Computed values

crystal, space group, functional, enthalpy of formation [eV per atom]
Ag3CuAu2Sn2, #38, SevenNet-0 (machine-learned potential), 0.0